Rb3Ba4AgHf2Zr2Nb4O24 [#35]; r²SCAN; shear modulus 105 GPa; Young's modulus 262 GPa
potassium lead antimonide (KPbSb) [#62]; r²SCAN; shear modulus 5 GPa; Young's modulus 14 GPa
lithium beryllium phosphide (LiBeP) [#129]; r2SCAN+rVV10; shear modulus 47 GPa; Young's modulus 114 GPa
delafossite CuCoO2 [#166]; r²SCAN; shear modulus 78 GPa; Young's modulus 207 GPa
Cs2MgHg2Te4 [C2/c]; r2SCAN+rVV10; shear modulus 9 GPa; Young's modulus 24 GPa
NaBaAsSe3 [#147]; r2SCAN+D3; shear modulus 9 GPa; Young's modulus 25 GPa
Mg3Al8Si3P14 [#6]; GGA-PBEsol; shear modulus 39 GPa; Young's modulus 101 GPa
hafnium titanium aluminum boride (HfTi2AlB8) [#191]; r²SCAN; shear modulus 188 GPa; Young's modulus 446 GPa
Cs2Rh2CuZnAs2S2 [#115]; r²SCAN; shear modulus 29 GPa; Young's modulus 71 GPa
Zr2B2C [#194]; GGA-PBEsol; shear modulus 207 GPa; Young's modulus 483 GPa
potassium tantalum telluride (KTaTe3) [#62]; r²SCAN; shear modulus 10 GPa; Young's modulus 26 GPa
Th2As3S [#51]; r2SCAN+rVV10; shear modulus 58 GPa; Young's modulus 147 GPa